Computed values

W-Rh compound WRh, thin (110)-oriented layer, film thickness ~8 Å, {100}-oriented with respect to the parent cubic axes, Ir in place of the outermost Rh by vdW-DF-cx => near-Fermi-level density of states (DOS, window half-width ≈ 0.2 eV) 1.022 states/eV per atom
Ni-Al compound NiAl5 (P4/mmm) by DFT-LDA => near-Fermi-level density of states (DOS, window half-width ≈ 0.2 eV) 0.392 states/eV per atom
Co-Pt-Ni compound Co2Pt6Ni (Fmmm), (010)-oriented surface, 5.6 Å thin film by BEEF-vdW => near-Fermi-level density of states (DOS, window half-width ≈ 0.2 eV) 1.206 states/eV per atom, electron spin polarization in an energy window around EF -55.76 %, largest local magnetic moment (spin contribution) 2.070 Bohr magnetons
SrIn2Bi, (100) film, about 10 Å thick (on the ordered crystal's own axes), with Al for the outermost In by hybrid DFT (HSE06) => near-Fermi-level density of states (DOS, window half-width ≈ 0.2 eV) 0.372 states/eV per atom